Calculated properties

When LuCuO3 (#57) is calculated with DFT (PBEsol), the median energy of the optical transitions is 2.319 eV. When lead metastannate (PbSnO3) (#161) is calculated with hybrid DFT (HSE06), the median energy of the optical transitions is 7.869 eV. We ran DFT (PBEsol) on calcium silicon nitride (CaSiN2) (#129) and found that its median energy of the optical transitions is 7.310 eV. We ran mBJ on Cs2AlGaC4O12 (#2) and found that its median energy of the optical transitions is 15.41 eV. When Ca3In2O6 (#139) (in the Sr3In2O6 lattice) is calculated with r2SCAN+rVV10, the median energy of the optical transitions is 7.260 eV. We ran HSE06+BSE on PbS (Cmcm) and found that its median energy of the optical transitions is 3.222 eV. When tetragonal double perovskite strontium zinc tungstate is calculated with DFT (r2SCAN), the median energy of the optical transitions is 8.149 eV. When Cs3SF (#221) is calculated with DSH (remark: doubtful: the result may have an error that comes from the set-up or the analysis), the median energy of the optical transitions is 8.658 eV. We ran HSE06+BSE on NaGaTe2 (#115) (-1% equibiaxial strain in (001)) and found that its median energy of the optical transitions is 4.100 eV. We ran DFT (PBEsol) on MgCd3SeTe3 (#156) (-3.6% equibiaxial strain in (0001)) and found that its median energy of the optical transitions is 4.381 eV, its energy relative to the unstrained cell is 19.88 meV/atom and its mean in-plane stress, positive in tension is -2.700 GPa. We ran DFT (PBEsol) on CsRbK2Sr4Bi4 (#107) (-0.8% equibiaxial strain in (001)) and found that its median energy of the optical transitions is 2.857 eV, its energy relative to the unstrained cell is 0.445 meV/atom and its mean in-plane stress, positive in tension is -0.175 GPa. We ran DFT (r2SCAN) on zinc-blende boron nitride (strained +2.4% in shear between [110] and [001]) and found that its median energy of the optical transitions is 13.05 eV, its energy relative to the unstrained cell is 4.937 meV/atom and its shear stress is 11.18 GPa. When Cd4SSeTe2 (#121) is calculated with DFT (r2SCAN), the median energy of the optical transitions is 5.122 eV. We ran DFT (PBEsol) on Cd4ZnS5 (#119) (-0.8% equibiaxial strain in (001)) and found that its median energy of the optical transitions is 5.644 eV, its energy relative to the unstrained cell is 0.638 meV/atom and its mean in-plane stress, positive in tension is -0.451 GPa. When orthorhombic silicon disulfide (#72) (-1.5% equibiaxial strain in (010)) is calculated with RS-DDH (remark: doubtful: the result may owe much to the strain of another method's geometry), the median energy of the optical transitions is 9.629 eV. We ran rSCAN on Ba2OTe (#129) (-3% (001) biaxial strain, out-of-plane dimension fixed) and found that its median energy of the optical transitions is 6.011 eV.